Simulation summary

1. CrF2 [Pbam]: r2SCANh enthalpy of formation -2.85 eV/atom [lab value: CrF2 (P21/c): formation enthalpy = -778 kJ/mol (298 K)]
2. cubic BeNi2Ge [Fm-3m, cubic]: DFT (r2SCAN) enthalpy of formation -0.28 eV/atom